Calculated properties

Task: estimate the SG4 result for the (100) surface plane of NbRh intermetallic (space group Pmma, #51) (film thickness 6.8 Å).
Answer: vacuum work function 4.5 eV

Q: What does PBEsol give for a (001)-oriented film of Ba$_{3}$Sr intermetallic (t$_{film}$ ≈ 14 Å, surface ∥ parent {110}_cubic, outermost Ba → Hg)?
A: The vacuum work function is 2.8 eV.

Q: What does PBEsol give for the (110) surface of LaZn4 (space group Cmcm) (15.9 Å film)?
A: The vacuum work function is 3.6 eV.

Task: estimate the r2SCAN+SOC result for the (010) surface plane of La$_{2}$PtGa intermetallic (space group P2$_{1}$/m, #11) (film thickness 13.0 Å).
Answer: vacuum work function 3.1 eV

Task: estimate the HISS result for the (101) surface plane of Sc$_{5}$Ru$_{4}$In intermetallic (space group P4/mmm, #123) (film thickness 6.3 Å).
Answer: vacuum work function 3.5 eV

Task: estimate the r2SCAN result for a (110) film of Ta5Mo4Co (about 9 Å thick, with Ru for the outermost Co) (remark: doubtful).
Answer: vacuum work function 4.7 eV

Task: estimate the HSE06 result for the (010) surface plane of Pd$_{3}$Au$_{4}$Cu intermetallic (space group C2/m, #12) (film thickness 10.0 Å).
Answer: vacuum work function 5.2 eV

Q: What does r2SCAN give for the (001) surface of Ti2Rh3 (space group I4/mmm) (7.5 Å film)?
A: The vacuum work function is 4.3 eV.

Q: What does HSEsol+SOC give for the (100) surface plane of Ta$_{3}$WMo$_{2}$ intermetallic (space group Cmmm, #65) (film thickness 4.6 Å)?
A: The vacuum work function is 4.9 eV.

Q: What does rMS-RPBEl give for a two-dimensional crystal of scandium hafnium telluride ScHfTe$_{4}$ (space group P2/m, #10) (3-layer)?
A: The vacuum work function is 5.4 eV.

Q: What does PBEsol give for a (110)-oriented film of Y$_{4}$PtIn$_{3}$ intermetallic (around 10 Å in thickness, indices relative to the ordered structure's axes, outermost Y exchanged for Lu)?
A: The vacuum work function is 3.7 eV.

Task: estimate the PBEsol result for the (11-20) surface of La2GaTe (space group R-3m) (8.6 Å film).
Answer: vacuum work function 2.6 eV

Q: What does PBEsol give for the (10-10) surface plane of PtNi$_{3}$ intermetallic (space group R-3m, #166) (film thickness 6.0 Å)?
A: The vacuum work function is 5.1 eV.

Task: estimate the PBEsol result for a (100)-oriented film of Zr$_{2}$ZnAl intermetallic (film thickness ca. 11 Å, Miller indices {110} in the underlying tetragonal lattice, Ga substitution at the outermost Al positions).
Answer: vacuum work function 3.8 eV

Q: What does LDA give for a (100)-oriented film of MgScZr intermetallic (around 8 Å in thickness)?
A: The vacuum work function is 2.7 eV.

Q: What does PBEsol give for a neutral Mn vacancy (V$_\text{Mn}$) in a sheet of rhodium manganese telluride RhMn$_{3}$Te$_{8}$ (36-site supercell)?
A: The vacuum work function is 4.8 eV.

Q: What does PBEsol give for the (110) surface plane of AgZn$_{4}$ intermetallic (space group I4/m, #87) (film thickness 13.0 Å)?
A: The vacuum work function is 4.3 eV.

Q: What does HSE06 give for the (10-10) surface plane of Ru$_{2}$Rh intermetallic (space group P-3m1, #164) (film thickness 9.3 Å)?
A: The vacuum work function is 4.8 eV.

Q: What does TM give for the (100) surface plane of lanthanum rhodium palladium phosphide LaRhPdP$_{2}$ (space group P4/nmm, #129) (film thickness 4.2 Å)?
A: The vacuum work function is 3.9 eV.

Task: estimate the r2SCAN+rVV10 result for a Sb-for-Te substitution (Sb$_\text{Te}$) in a sheet of HfZrS$_{2}$Te$_{2}$ (with 25% antimony) (remark: doubtful).
Answer: vacuum work function 5.6 eV

Task: estimate the MGGAC result for the (010) surface of AuAsTe4 (space group C2/m) (8.4 Å film).
Answer: vacuum work function 4.6 eV

Task: estimate the HSE06 result for the (010) surface of SrZnSn2 (space group P21/m) (9.0 Å film).
Answer: vacuum work function 3.8 eV

Task: estimate the r2SCAN result for the (100) surface plane of yttrium vanadium germanide YVGe (space group P4/nmm, #129) (film thickness 7.7 Å) (remark: doubtful).
Answer: vacuum work function 3.6 eV

Task: estimate the r2SCAN result for the NiAs-type cobalt monoantimonide(11-20) surface (film thickness 9.6 Å).
Answer: vacuum work function 4.8 eV

Task: estimate the PBEsol+SOC result for a (0001)-oriented film of RhPd intermetallic (thickness ≈ 9 Å, indexed as {0001} in the underlying hexagonal cell, Au substituted for the outermost Pd).
Answer: vacuum work function 5.3 eV

Task: estimate the optB88-vdW result for the (110) surface plane of lanthanum rhodium palladium germanide La$_{2}$RhPdGe$_{4}$ (space group Amm2, #38) (film thickness 7.7 Å).
Answer: vacuum work function 3.8 eV

Q: What does r2SCAN give for a (111)-oriented surface of Rb2WBr6 (space group Fm-3m) (6.0 Å film)?
A: The vacuum work function is 4.2 eV.

Q: What does r2SCAN give for the V$_{4}$AuSiC$_{2}$(11-20) surface (space group P-6m2, #187) (film thickness 4.4 Å)?
A: The vacuum work function is 4.1 eV.

Task: estimate the HSE06 result for a two-dimensional crystal of platinum vanadium sulfide PtV$_{2}$S$_{6}$ (remark: doubtful).
Answer: vacuum work function 5.6 eV

Q: What does r2SCAN give for the (010) surface of MgSc5N6 (space group C2/m) (4.7 Å film)?
A: The vacuum work function is 3.8 eV.

Task: estimate the r2SCAN+SOC result for the (110) surface plane of Sc$_{4}$RhGa$_{3}$ intermetallic (space group P4/mmm, #123) (film thickness 9.3 Å).
Answer: vacuum work function 3.9 eV

Q: What does r2SCAN+SOC give for the (010) surface of Ca2PdAu (space group P21/m) (4.5 Å film)?
A: The vacuum work function is 3.1 eV.